Computed values

| compound | system | functional | remark | result |
|---|---|---|---|---|
| Ir(CH2CHCH2)2(CH2CCH2) adsorbed on Ir(111) | - | r2SCAN+rVV10//rev-vdW-DF2 | the same calculation in rev-vdW-DF2 missed its lab check | formation energy (against Ir(s), CH4(g) and H2(g)) 7.49 eV |
| atomic Mo adsorbed on Mo(111) | - | r2SCAN+rVV10//rev-vdW-DF2 | the same calculation in rev-vdW-DF2 missed its lab check | formation energy (against Mo(s)) 0.24 eV |
| SiH$_{3}$SiH$_{2}$ on the (0001) surface of ruthenium precovered with 11.8 oxygen atoms per nm² | slab area 1.02 × 10⁻¹⁴ cm² per cell | optB88-vdW//rev-vdW-DF2 | the same calculation in rev-vdW-DF2 missed its lab check on clean surfaces | formation energy (against SiH4(g) and H2(g)) -0.88 eV |
| interstitial O in amorphous In-Ga-Zn oxide (In:Ga:Zn = 1:1:2) | at a site where it rests at charge 0 as a peroxide ion, with O bonded to Ga at 1.97 Å, Ga at 2.05 Å, and O bonded to Ga at 1.92 Å, Zn at 1.95 Å, Fermi level at the conduction band minimum, against ½O2 | HSE06 (relaxed in HSE06) | a learned potential made the glass; not checked against measurements, and a related check on crystals missed; one site in one model | formation energy (charge 0) 0.78 eV |
| CFO adsorbate on Rh(211) | - | rev-vdW-DF2 | this method missed its lab check | formation energy (against H2O(g), CH4(g), HF(g) and H2(g)) 1.31 eV |
| SiCl$_{2}$OH adspecies on the Si termination of tetragonal MoSi$_{2}$(112) | - | r2SCAN+rVV10//rev-vdW-DF2 | the same calculation in rev-vdW-DF2 missed its lab check | formation energy (against H2O(g), SiH4(g), HCl(g) and H2(g)) -3.75 eV |
| interstitial O$_{2}$ in a-InGaZnO$_{4}$ (cooling rate 270 K/ps) | adjacent to a void, where the 0 charge state is a spin-triplet O$_{2}$ molecule with one O coordinated to no cation and the other to In at 2.59 Å, Fermi energy at the conduction band edge, with respect to gaseous O$_{2}$ | HSE06 | a learned potential made the glass; not checked against measurements, and a related check on crystals missed; without dispersion; one site in one model | formation energy (charge 0) 0.71 eV; formation energy (charge -1) -0.36 eV; formation energy (charge -2) -0.45 eV |
| O vacancy with two H inside, in amorphous InGaZnO (cation ratio In:Ga:Zn = 5:1:6) | site mean, E$_{F}$ set to the CBM, μ values = ½E(O$_{2}$) and ½E(H$_{2}$) | r²SCAN | a learned potential made the glass; not checked against measurements | formation energy (charge +2) 1.63 eV |